We ran DFT-PBEsol on ordered HgS$_{0.5}$Te$_{0.5}$ (#31) (at 1.5 GPa) and found that its lowest optical phonon at the zone centre (negative if imaginary) is 12.04 cm⁻¹.
We ran DFT-HSE06 on LaMnFeSi2 (I-4m2) and found that its lowest optical phonon at the zone centre (negative if imaginary) is 144.6 cm⁻¹.
When MgAg2SnSe4 (I-42m) (+0.5% biaxial strain in the (100) plane) is calculated with DFT-r2SCAN, the lowest optical phonon at the zone centre (negative if imaginary) is 35.30 cm⁻¹.
We ran DFT-PBEsol on MgIrCu$_2$ (#123) and found that its lowest optical phonon at the zone centre (negative if imaginary) is 160.2 cm⁻¹, its resistivity from phonons at 300 K (in the basal plane) is 8.143 μΩ cm, its resistivity from phonons at 300 K (along c) is 9.957 μΩ cm, its electron-phonon coupling constant λ is 0.294 and its electrons' mean free path at 300 K is 10.67 nm.
When HfSiC2 (Pmc21) is calculated with PET-OMAD-S (machine-learned potential), the lowest optical phonon at the zone centre (negative if imaginary) is 80.02 cm⁻¹.
When Ta$_8$CoSi$_3$ (#89) is calculated with DFT-r2SCAN, the lowest optical phonon at the zone centre (negative if imaginary) is 98.28 cm⁻¹.
When Ca$_2$MgN$_2$ (#12) (+1% biaxial strain in the (001) plane) is calculated with DFT-PBEsol, the lowest optical phonon at the zone centre (negative if imaginary) is 146.9 cm⁻¹.
We ran DFT (LDA) on zinc-blende CuO (+2.4% uniaxial strain along [110]) and found that its lowest optical phonon at the zone centre (negative if imaginary) is 374.6 cm⁻¹.